Computed values

Calculations on Pb3GeSn2 [P3m1] with WC yield a formation energy per atom of 0.21 eV atom⁻¹.
With r²SCAN+SOC, we obtain for BaSrCu2Ga2 [P-3m1] a formation energy per atom of -0.25 eV atom⁻¹.
Calculations on BaSr3Mg2As3P [Cm] with DFT (r2SCAN) yield a formation energy per atom of -1.25 eV atom⁻¹.
Calculations on SrCu2O2 [I41/amd] with SevenNet-l3i5 (machine-learned potential) yield a formation energy per atom of -1.39 eV atom⁻¹.
With DFT (r2SCAN), we obtain for MgZn4S3Te2 [R3m] a formation energy per atom of -0.81 eV atom⁻¹.
Calculations on CdZnS2 [I-42d] with DFT-PBEsol yield a formation energy per atom of -0.73 eV atom⁻¹.
Calculations on Sr2Lu2Cu2SeS5 [Cm] with PET-OMAD-S (machine-learned potential) yield a formation energy per atom of -1.63 eV atom⁻¹.
Calculations on Cs2SeF2Cl4 [I4/mmm] with r²SCAN+D3(BJ)-ATM yield a formation energy per atom of -1.73 eV atom⁻¹.
With PET-OMat-S (machine-learned potential), we obtain for NbNi2Si2 [P4/mbm] a formation energy per atom of -0.47 eV atom⁻¹.
With DFT-PBEsol, we obtain for WRu2Ir [Ama2] a formation energy per atom of -0.23 eV atom⁻¹.
With DFT (r2SCAN), we obtain for CaInAlSe4 [I-4] a formation energy per atom of -1.23 eV atom⁻¹.
With DFT (r2SCAN), we obtain for Sc3Hf2AlRh6 [Immm] a formation energy per atom of -1.04 eV atom⁻¹.